We ran LAK on Gd₂ZnAs₂O (space group R3̄m) and found that its magnetic moment is 0.00 μB per atom.

We ran r²SCAN on La8BiP6S (space group Fm-3m) and found that its magnetic moment is 0.00 μB per atom.

When RbBiO₂ (space group C2/c) is calculated with r²SCAN, the magnetic moment is 0.00 μB per atom.

When Li₃Pd₄Be₁₆Al (space group P4̄3m) is calculated with r²SCAN, the magnetic moment is 0.00 μB per atom.

When CaIrP (space group P213) is calculated with r²SCAN, the magnetic moment is 0.00 μB per atom.

When GaV4N3 (space group P63/mmc) is calculated with r²SCAN, the magnetic moment is 0.00 μB per atom.

When Lu₄Sb₃Se (space group Cmmm) is calculated with r²SCAN, the magnetic moment is 0.00 μB per atom.

We ran r2SCAN+U on Dy₄HfMo₃O₁₄ (space group R3̄) (remark: 4f moments left out; the magnetic order is undecided) and found that its magnetic moment is 0.27 μB per atom.

When CsAlTe₂ (space group I4̄2d) is calculated with r2SCAN+rVV10, the magnetic moment is 0.00 μB per atom.

When Ca₂ReC₂ (space group Pnma) is calculated with r²SCAN, the magnetic moment is 0.00 μB per atom.

When MgHfH₄ (space group P6₃mc) is calculated with r²SCAN, the magnetic moment is 0.00 μB per atom.

When AgBi3 (space group R-3m) is calculated with r2SCAN+rVV10, the magnetic moment is 0.00 μB per atom.